[harmonic transition-state theory on r2SCAN+rVV10//rev-vdW-DF2] reaction Pt(MeCp)(CH3)* → Pt(MeCp)* + CH3* on Pt(111) (remark: the same calculation in rev-vdW-DF2 missed its lab check on barriers): log₁₀ of the forward rate constant k_f (s⁻¹) at 200 °C = 7.0, log₁₀ of the forward rate constant k_f (s⁻¹) at 300 °C = 8.0, log₁₀ of the forward rate constant k_f (s⁻¹) at 400 °C = 8.7, log10 of the reverse rate coefficient in s⁻¹ per surface site at 300 °C, for unit coverages of the reacting species = 7.2
[r2SCAN+rVV10] OSG (SiCOH) with two methyl groups per three Si atoms (modeled as Si27C18O45H54), one Ne atom, one amorphous cell, at the diffusion path's bottleneck, nearest atom 1.91 Å from its center in the gas-free matrix, minimum penetrant–matrix distance Ne–H 2.45 Å (remark: not checked against measurements; the glass is a bond-switching model; a lower path may be missing): permeation activation energy E_P (maximum along the most favorable pathway through the glass, measured from the free gas) = -0.01 eV, migration barrier from the lowest-energy site to the highest saddle point on the most favorable path through the glass = 0.13 eV, ΔZPE (permeation barrier) = 0.01 eV
[optB88-vdW//rev-vdW-DF2] Ni/Si-terminated NiSi(111) with adsorbed SiClF3 (remark: the same calculation in rev-vdW-DF2 missed its lab check on binding energies): harmonic ΔG_ads at 200 °C, 10 Pa = 0.79 eV, harmonic ΔG_ads at 300 °C, 10 Pa = 1.01 eV, harmonic ΔG_ads at 400 °C, 10 Pa = 1.24 eV
[r2SCAN+SOC + Boltzmann transport with a constant mean free path] A15 V3Sb (Pm-3n), structure optimized with r2SCAN (remark: the same calculation in r2SCAN missed its lab check): apparent carrier concentration from the magnitude of the mean Hall coefficient at 295 K = 0.755 ×10²² cm⁻³, Hall mobility μ_H at 295 K per nanometer of mean free path = 2.61 cm² V⁻¹ s⁻¹